Calculated properties

We ran DFT-LDA on Y4AlSe2 (P21/m) and found that its density of states within about 0.4 eV of the Fermi level is 0.703 states/eV per atom. We ran DFT (PBEsol) on a Sr substitutional on In (Sr_{In}) in chalcopyrite CuInS2 (I-42d) (1 in every 8 substituted) and found that its substitution energy is -1.55 eV. We ran hybrid DFT (HSE06) on BaAg2SiS2Te2 (C2) and found that its calculated smallest direct gap is 1.716 eV. When a Ga substitutional on Sn (Ga_{Sn}) in RbSnBi (P63mc) (1 in every 8 substituted) is calculated with r2SCAN+rVV10, the substitution energy is 0.57 eV. We ran hybrid DFT (HSE06) on a neutral Sc vacancy in Sc3Pd2Al3Si (P31m) (54-atom cell, from the pure elements) (remark: doubtful: it includes the strain energy of another functional's geometry) and found that its formation energy is 3.00 eV. We ran BEEF-vdW on Nd2Ni2Al (Immm) (remark: doubtful: it includes the strain energy of another functional's geometry) and found that its formation energy is -0.40 eV/atom. We ran DFT (r2SCAN) on a (11-20)-oriented film of BaGeAs (ca. 9 Å thick) and found that its density of states within about 0.2 eV of the Fermi level is 0.340 states/eV per atom. We ran hybrid DFT (HSE06) on a La substitutional on W (La_{W}) in WAl5 (P6322) (1 in every 8 substituted) and found that its density of states within about 0.4 eV of the Fermi level is 0.222 states/eV per atom. When a (100) film of InAl2P2As (about 8 Å thick (on the ordered crystal's own axes), with Sb for the outermost As) is calculated with TM, the ionization energy is 4.89 eV. We ran r2SCAN+D3(BJ) on the (110) surface of HfZr2CN2 (I4/mmm) (4.6 Å film) and found that its density of states within about 0.2 eV of the Fermi level is 0.441 states/eV per atom. We ran r2SCAN+D3(BJ) on a neutral Sb vacancy (site 4 of 4) in Sb4Te2Se (C2/m) (42-atom cell, from the pure elements) and found that its formation energy is 1.45 eV. When the (110) ordered AlP0.5Sb0.5 surface (I-42d) (thickness t = 6.2 Å) is calculated with DFT (PBEsol), the work function is 5.16 eV. We ran HISS on the (11-20) La2FePdO6 surface (R-3) (thickness t = 11.3 Å) (remark: not the ground state) and found that its net magnetic moment is 0.40 μB/atom. When Mn2Co3NiAu2N (Fmm2) is calculated with OFR2 (remark: doubtful: it includes the strain energy of another functional's geometry), the formation energy is -0.08 eV/atom. When K2MoOF5 (I4mm) is calculated with RS-DDH, the net magnetic moment is 0.11 μB/atom. We ran hybrid DFT (HSE06) on a Zn substitutional on Ag (Zn_{Ag}) in Ag2V3S6Te (P-62m) (1 in every 6 substituted) and found that its substitution energy is -0.39 eV. We ran hybrid DFT (HSE06) on the (010) SrAu2SiSe4 surface (I222) (thickness t = 7.7 Å) and found that its mean distance to the nearest neighbour is 2.432 Å, its distance between the film's outermost nuclei is 7.200 Å and its shortest distance between two atoms is 2.278 Å. When Co5PdNi6 (Cmmm) is calculated with BEEF-vdW, the density of states within about 0.4 eV of the Fermi level is 1.161 states/eV per atom, the spin polarisation near the Fermi level is -73.00 % and the largest spin moment on one atom is 1.815 μB. We ran SCAN on a Ge substitutional on Al (Ge_{Al}) (site 2 of 2) in defect chalcopyrite CdAl2S4 (I-4) (1 in every 10 substituted) (remark: doubtful: it includes the strain energy of another functional's geometry) and found that its substitution energy is 3.43 eV. When a neutral In monovacancy (V_{In}) in MgZr9In2 (P4/mmm) (supercell of 24 atoms) is calculated with hybrid DFT (HSE06), the density of states within about 0.4 eV of the Fermi level is 0.871 states/eV per atom. When a 2D slab of ZrPt2S2Se4 (Cm) (4 ML) is calculated with HSE06+D3 (remark: doubtful), the ionization energy is 6.08 eV. We ran DFT (r2SCAN) on an In substitutional on Zn (In_{Zn}) (site 1 of 6) in Mg2Zn6S7Se (Cm) (1 in every 12 substituted) and found that its lattice constant a is 26.36 Å, its lattice constant b is 3.926 Å, its lattice constant c is 6.816 Å, its mean distance from the doped site to its 4 nearest neighbours is 2.619 Å and its change in volume per atom is 2.791 %. When the (010) Sc2ZrNiAu2Al3 surface (Amm2) (thickness t = 6.2 Å) is calculated with DFT (r2SCAN), the density of states within about 0.2 eV of the Fermi level is 0.879 states/eV per atom. When InGa3P2As2 (P-4m2) is calculated with DFT (r2SCAN), the lattice constant a is 3.998 Å and the lattice constant c is 11.40 Å. When NaLi2AgI4 (Aem2) is calculated with PET-MAD-S 1.6 (machine-learned potential), the bulk modulus is 16 GPa. When the (11-20) WMoCr surface (P3m1) (thickness t = 4.3 Å) is calculated with DFT (PBEsol), the surface energy is 3.21 J/m2. We ran GW (G0W0@r2SCAN) on Cl substituting for S in WMoSSe3 (Pmm2) (1 in 8) and found that its calculated widest gap near the Fermi level is 0.591 eV. We ran DFT (PBEsol) on an Y substitutional on La (Y_{La}) in LaZnAl (P4/nmm) (with 25% yttrium) and found that its density of states within about 0.4 eV of the Fermi level is 0.812 states/eV per atom. When the (110) BaAu2 surface (I41/amd) (thickness t = 4.7 Å) is calculated with vdW-DF, the calculated band gap is 0.00 eV. When MnPd2Au (P4/mmm) is calculated with HSE12, the density of states within about 0.4 eV of the Fermi level is 0.216 states/eV per atom, the spin polarisation near the Fermi level is -1.07 % and the largest spin moment on one atom is 4.574 μB. When In3GaTe2Se2 (Pm) is calculated with rVV10 (remark: without LO-TO splitting), the highest zone-center phonon frequency is 228 cm-1. When the (101) surface of Zr4AuGe (P4/mcc) (6.3 Å film) is calculated with SCAN+rVV10, the work function is 3.66 eV.